Computed values

A nearest-neighbor Cd_In–Si_In pair in zincblende InP (in the q = 0 charge state) was studied in DFT-r2SCAN (remark: such values missed their lab check, which had only other elements; one k-point can split like atoms by about 0.3 eV), where its initial-state shift in P 2p core-electron binding energy (ΔCEBE) from its perfect-crystal value, for a single atom 4.4 Å from the defect center equals -0.31 eV, its initial-state shift in In 3d core-electron binding energy (ΔCEBE) from its perfect-crystal value, for a single atom 4.6 Å from the defect center equals 0.16 eV and its initial-state In 3d core-level binding-energy shift relative to the perfect crystal, averaged over 4 atoms 5.4 Å from the defect center equals 0.18 eV.